1. NbMnRuIr (space group F-43m, #216), neutral Ir-on-Mn antisite defect (Ir_Mn), 32-atom supercell: r2SCAN meta-GGA density of states within about 0.4 eV of the Fermi level 0.466 states/eV per atom, spin polarisation near the Fermi level 30.28 %, net spin moment of the cell 33.45 μB, largest spin moment on one atom 4.024 μB
2. Ag4CuAl3(110) (space group P2/m, #10), 7.4 Å thick film: HSEsol work function 4.60 eV
3. akimotoite (MgSiO3) (space group R-3), Ta substituting for Mg, 1 in 8: optB88-vdW net spin moment of the cell 3.001 μB, largest spin moment on one atom 1.915 μB
4. NiTl2OsO6 (space group Fm-3m, #225), neutral vacancy on the Ni sublattice (V_Ni), 40-atom supercell: r2SCAN meta-GGA (remark: not the ground state; doubtful: the moment doesn't fit the electron count, so bands are partly filled on this k-mesh) net spin moment of the cell 5.801 μB, largest spin moment on one atom 1.708 μB
5. Mg3Ru2Ga3 (space group P-62m, #189), Ni-on-Ru substitution (Ni_Ru), 1/6 substitution: r2SCAN meta-GGA lattice constant a 7.091 Å, lattice constant c 2.967 Å, mean distance from the doped site to its 11 nearest neighbours 2.684 Å, change in volume per atom -1.077 %
6. Y12Ni6Sn (space group Im-3, #204), neutral Sn-on-Ni antisite defect (Sn_Ni), 38-atom supercell: AM05 density of states within about 0.4 eV of the Fermi level 0.848 states/eV per atom
7. AlBN2(11-20) (space group R3m, #160), 5.7 Å thick film: vdW-DF-cx electron affinity 2.67 eV
8. Ca3AlO (space group Pm-3m): WC (remark: doubtful: it includes the strain energy of another functional's geometry) formation energy -1.33 eV/atom